{"compound": "Na4HgTe2", "space_group": "P4/mmm", "method": "r²SCAN+rVV10", "magnetic moment per atom [μB per atom]": 0.00}
{"compound": "CsTi2W8Si20N40", "space_group": "Pm", "method": "DFT-r2SCAN", "formation energy per atom [eV per atom]": -1.14}
{"compound": "CsY2Ga2Te2", "space_group": "P-3m1", "method": "r²SCAN+rVV10", "formation energy per atom [eV per atom]": -1.20}
{"compound": "TlBi15O8F32 (100)", "space_group": "P1", "method": "r²SCAN+rVV10", "surface energy γ [J/m2]": 0.53}
{"compound": "InI", "space_group": "Cmcm", "method": "HSE06+D3", "magnetic moment per atom [μB per atom]": 0.00}
{"compound": "Al3CrO6", "space_group": "R3", "method": "r²SCAN+U", "compression modulus [GPa]": 250}
{"compound": "spinel CdAl2S4", "method": "G0W0 with spin-orbit coupling", "theoretical bandgap [eV]": 4.09, "experiment": "CdAl2S4 (tetragonal, I-4): band gap = 4.2 eV (approximate)"}
{"compound": "Re3MnGa2Al2Si4 (112)", "space_group": "P4mm", "system": "treated as non-magnetic", "method": "DFT-r2SCAN", "remark": "may be polar", "surface energy γ [J/m2]": 2.34}